Calculated properties

Formula, Case, Theory, Remark, Result
amorphous In-Ga-Zn oxide (In:Ga:Zn = 1:3:2), "Ga atom (bonded to 4 O at 1.80 to 1.88 Å) (the lower in coupling of 2 such), defect-free, quenched sample 5", r2SCAN with semicore states, such values missed their lab check; a learned potential made the glass, ⁷¹Ga quadrupole coupling constant (C_Q) -18.8 MHz
Ga2O3 with an amorphous structure, "Ga atom (bonded to 5 O at 1.85 to 1.97 Å), pristine, quenched model 2", r2SCAN, such values missed their lab check; a learned potential made the glass, ⁷¹Ga quadrupole coupling constant (C_Q) -5.3 MHz; asymmetry parameter η of the electric field gradient tensor 0.52
amorphous InGaZnO4 of low density (4.75 g/cm³), "Ga atom (bonded to 4 O; 3.20 Å from the defect) at interstitial H (charge -1; as H on metal; nearest metals In at 1.9 Å, In at 2.1 Å, In at 2.8 Å, In at 2.8 Å and Zn at 2.9 Å)", LAK on r2SCAN geometries, such values missed their lab check; a learned potential made the glass; the structure isn't a minimum in HSE06; usually not the lowest form at this charge, ⁷¹Ga quadrupole coupling constant (C_Q) 20.0 MHz
non-crystalline Ga-Zn oxide of metal composition Ga:Zn = 5:1, "Ga atom (bonded to 4 O; 3.73 Å from the defect) at an O vacancy (charge 0; the missing O was bonded to 3 Ga; nearest metals Ga at 1.5 Å, Ga at 1.9 Å, Ga at 2.5 Å, Ga at 3.1 Å and Ga at 3.5 Å)", LAK on r2SCAN geometries, such values missed their lab check; a learned potential made the glass, ⁷¹Ga quadrupole coupling constant (C_Q) -4.7 MHz
non-crystalline In–Ga–Zn oxide with [In]:[Ga]:[Zn] = 1:1:2, "Ga atom (bonded to 4 O at 1.81 to 1.93 Å), pristine, quenched model 3", LAK on r2SCAN geometries, such values missed their lab check; a learned potential made the glass, ⁷¹Ga quadrupole coupling constant (C_Q) 19.9 MHz
amorphous In-Ga-Zn oxide (In:Ga:Zn = 2:2:1), "Ga atom (bonded to 4 O; 2.70 Å from the defect) at interstitial H (charge +1; as a hydroxyl; nearest metals In at 2.4 Å, In at 2.6 Å, Ga at 2.7 Å, In at 3.1 Å and In at 3.3 Å)", LAK on r2SCAN geometries, such values missed their lab check; a learned potential made the glass; includes a lasting rearrangement of the glass, ⁷¹Ga quadrupole coupling constant (C_Q) 13.3 MHz